KTi2OTe2 (P4/mmm, no. 123), double counting: fixed, kelvin: 600 | PBEsol+DMFT at 600 K with a fixed double counting, paramagnetic | computed paramagnetic-phase band gap from dynamical mean-field theory: 0.0 eV | DMFT quasiparticle mass enhancement m*/m_b: 1.7 | DMFT Sommerfeld coefficient per mole of formula units: 12.8 mJ/(mol K²) | largest long-time local moment (z component, paramagnetic DMFT): 0.5 μB | largest unscreened (instantaneous) local moment along one axis within DMFT: 1.58 μB
La2Co (P-3m1, no. 164), double counting: fixed, kelvin: 600 | PBEsol+DMFT at 600 K with a fixed double counting, paramagnetic | computed paramagnetic-phase band gap from dynamical mean-field theory: 0.0 eV | DMFT quasiparticle mass enhancement m*/m_b: 1.3 | DMFT Sommerfeld coefficient per mole of formula units: 18.5 mJ/(mol K²) | largest long-time local moment (z component, paramagnetic DMFT): 0.4 μB | largest unscreened (instantaneous) local moment along one axis within DMFT: 1.52 μB
YFe3Co2 (Cmmm, no. 65), double counting: fixed, kelvin: 600 | PBEsol+DMFT at 600 K with a fixed double counting, paramagnetic | computed paramagnetic-phase band gap from dynamical mean-field theory: 0.0 eV | largest long-time local moment (z component, paramagnetic DMFT): 1.9 μB | largest unscreened (instantaneous) local moment along one axis within DMFT: 2.38 μB
TaMnBe (Amm2, no. 38), double counting: fixed, kelvin: 600 | PBEsol+DMFT at 600 K with a fixed double counting, paramagnetic | computed paramagnetic-phase band gap from dynamical mean-field theory: 0.0 eV | DMFT quasiparticle mass enhancement m*/m_b: 1.4 | DMFT Sommerfeld coefficient per mole of formula units: 8.1 mJ/(mol K²) | largest long-time local moment (z component, paramagnetic DMFT): 0.6 μB | largest unscreened (instantaneous) local moment along one axis within DMFT: 2.14 μB